Formula & Case & Method & Remark & Intrinsic coercive field from the path's steepest slope (forward) [MV/cm] & Intrinsic coercive field from the path's steepest slope (backward) [MV/cm] \\
\hline
polar orthorhombic (Pca21) ZrO$_{2}$ with La on 6.25% of the cation sites and compensating vacancies on 1.56% of the O sites & (001) film at 0% biaxial strain, one quasi-random Zr30La2O63 cell, uniform polarization reversal through the tetragonal structure & r²SCAN+rVV10 & this method missed its lab check; real films switch at far lower fields & 7.0 & 2.6 \\
polar orthorhombic (Pca21) ZrO2 with V on 3.12% of the cation sites and N on 1.56% of the anion sites & stress-free, one quasi-random Zr31VO63N cell, uniform polarization reversal with oxygen crossing the cation planes, through Pbcm & DFT-PBEsol & the same calculation in r2SCAN+rVV10 missed its lab check; real films switch at far lower fields & 13.4 & 13.5 \\
polar o-Hf$_{0.5}$Zr$_{0.5}$O$_{2}$ co-doped on the cation sublattice with Ge (6.25%) and Ti (6.25%) & stress-free, one quasi-random Hf14Zr14Ge2Ti2O64 cell, uniform polarization reversal with the polar and spacer layers swapping roles & DFT-PBEsol & the same calculation in r2SCAN+rVV10 missed its lab check; another path to the same state is lower; real films switch at far lower fields & 8.2 & 8.7 \\
wurtzite GaN co-doped with Li (12.5% of cation sites) and Zr (25% of cation sites) & stress-free, one quasi-random Ga30Zr12Li6N48 cell, uniform polarization reversal through the layered hexagonal structure & DFT (r2SCAN) & the same calculation in r2SCAN+rVV10 missed its lab check; real films switch at far lower fields & 14.1 & 15.8 \\
polar orthorhombic (Pca21) Hf$_{0.5}$Zr$_{0.5}$O$_{2}$ with Sr on 3.12% of the cation sites and compensating vacancies on 1.56% of the O sites & (001) film at -3% biaxial strain, one quasi-random Zr16Hf15SrO63 cell, uniform polarization reversal with the polar and spacer layers swapping roles & r²SCAN+rVV10 & this method missed its lab check; real films switch at far lower fields & 12.7 & 10.7 \\
polar orthorhombic (Pca21) Hf$_{0.25}$Zr$_{0.75}$O$_{2}$ with Sc on 6.25% of the cation sites and compensating vacancies on 1.56% of the O sites & stress-free, one quasi-random Zr23Hf7Sc2O63 cell, uniform polarization reversal with oxygen crossing the cation planes, through Pbcm & DFT-PBEsol & the same calculation in r2SCAN+rVV10 missed its lab check; real films switch at far lower fields & 16.1 & 15.9 \\
polar orthorhombic ZrO$_{2}$ (S.G. 29, Pca21), 3.12% O site vacancies, uncompensated & (111) film at +2% biaxial strain, Zr32O62 cell, uniform polarization reversal with the polar and spacer layers swapping roles & DFT (r2SCAN) & the same calculation in r2SCAN+rVV10 missed its lab check; real films switch at far lower fields & 7.9 & 4.1 \\
polar orthorhombic Pca21 phase of Hf$_{0.5}$Zr$_{0.5}$O$_{2}$ with selenium on 3.12% of the anion sites & stress-free, one quasi-random Hf16Zr16O62Se2 cell, uniform polarization reversal with the polar and spacer layers swapping roles & DFT-PBEsol & the same calculation in r2SCAN+rVV10 missed its lab check; real films switch at far lower fields & 16.4 & 8.9 \\
wurtzite GaN co-doped with Sr (12.5% of cation sites) and Sn (12.5% of cation sites) & stress-free, one quasi-random Ga36Sr6Sn6N48 cell, uniform polarization reversal through the layered hexagonal structure & DFT (LDA) & the same calculation in r2SCAN+rVV10 missed its lab check; real films switch at far lower fields & 35.5 & 33.1 \\
polar orthorhombic (Pca21) Hf0.5Zr0.5O2 with Zn on 6.25% of the cation sites and W on 6.25% of the cation sites & stress-free, one quasi-random Hf14Zr14Zn2W2O64 cell, uniform polarization reversal through the tetragonal structure & DFT-PBEsol & the same calculation in r2SCAN+rVV10 missed its lab check; real films switch at far lower fields & 8.4 & 14.7 \\
polar orthorhombic (Pca21) Hf$_{0.75}$Zr$_{0.25}$O$_{2}$ with Ti on 6.25% of the cation sites & stress-free, one quasi-random Hf23Zr7Ti2O64 cell, uniform polarization reversal with the polar and spacer layers swapping roles & DFT (LDA) & the same calculation in r2SCAN+rVV10 missed its lab check; another path to the same state is lower; real films switch at far lower fields & 18.0 & 18.6 \\
polar orthorhombic (Pca21) Hf$_{0.75}$Zr$_{0.25}$O$_{2}$ with Ca on 6.25% of the cation sites and compensating vacancies on 3.12% of the O sites & stress-free, one quasi-random Hf23Zr7Ca2O62 cell, uniform polarization reversal with oxygen crossing the cation planes, through Pbcm & r²SCAN+rVV10 & this method missed its lab check; real films switch at far lower fields & 18.6 & 18.5 \\